According to DFT-PBEsol, AuPd₂Ba (space group No. 166) has a DOS within ~0.2 eV of E_F of 0.384 states/eV per atom, an avg. Fermi velocity v_F of 7.431 10⁵ m/s, a Voigt–Reuss–Hill shear modulus of 24.27 GPa, a polycrystalline Young's modulus (Hill) of 64.24 GPa, a C11 of 163.4 GPa and a C12 of 56.47 GPa.